Simulation summary

- simple cubic Bi: r2SCAN DOS near EF (about ±0.2 eV) 0.537 states/eV per atom
- Zn3SeTe2 (P-3m1): PBEsol DOS near EF (about ±0.2 eV) 0.386 states/eV per atom
- MnRuO3 (R3c): PW91 DOS near EF (about ±0.2 eV) 0.408 states/eV per atom, spin polarisation of the electronic states near the Fermi level 92.24 %, highest spin moment of any atom 3.261 μB
- Re₃V₃Pt₂ (P6̄m2, No. 187): revTPSS DOS near EF (about ±0.2 eV) 1.165 states/eV per atom
- B2 AuZn (Pm3̄m, No. 221), +1% biaxial strain parallel to (001): PBE DOS near EF (about ±0.2 eV) 0.244 states/eV per atom, Fermi velocity averaged over the Fermi surface 14.54 10⁵ m/s, energy relative to the unstrained structure -1.049 meV per atom, average in-plane stress (tensile positive) -0.140 GPa
- TaLi₂ (Cmmm, No. 65): PBEsol DOS near EF (about ±0.2 eV) 0.533 states/eV per atom
- Sr₂NbTiO₆ (P4/mmm, No. 123): LDA DOS near EF (about ±0.2 eV) 0.182 states/eV per atom
- Fe₇Co (Im3̄m, No. 229): r2SCAN DOS near EF (about ±0.2 eV) 0.657 states/eV per atom, spin polarisation of the electronic states near the Fermi level -61.86 %, highest spin moment of any atom 2.736 μB
- Sr₂CuO₂Br₂ (I4/mmm, No. 139), -1.2% biaxial strain parallel to (100): PBE+D4 DOS near EF (about ±0.2 eV) 0.134 states/eV per atom, energy relative to the unstrained structure 1.429 meV per atom, average in-plane stress (tensile positive) -1.020 GPa
- WMoSe6 (Amm2): optB86b-vdW DOS near EF (about ±0.2 eV) 0.518 states/eV per atom
- PdSn₄ (Ccce, No. 68): r2SCAN DOS near EF (about ±0.2 eV) 0.325 states/eV per atom
- NbSTe (P6₃mc, No. 186): PBE+D3(BJ) DOS near EF (about ±0.2 eV) 1.106 states/eV per atom